Computed values

Q: What does ωB97X-D3(BJ) give for the gas-phase oxidative addition Ir(EtCp) + Cl2 → Ir(EtCp)Cl2?
A: The r(Cl···Cl) in the product, broken bond is 3.22 angstrom, the residual Mayer bond order of the cleaved Cl-Cl bond in the product is 0.00, the length of the newly formed Ir–Cl bond in the product is 2.28 angstrom and the Hirshfeld charge of the iridium atom in the product is 0.23 e.